Calculated properties

Sr3Ir2Ga4 (space group C2/m, no. 12), (010) facet, 8.9 Å thick film / HSE12s / work function 3.27 eV
HfAgCuIn (space group F-43m, no. 216), (110) facet, 13.8 Å thick film / DFT-HSE06 (remark: doubtful: the cells may differ in a second way, such as a distortion that only some of them made, so their differences needn't come from the stated change) / density of states within about 0.2 eV of the Fermi level 0.303 states/eV per atom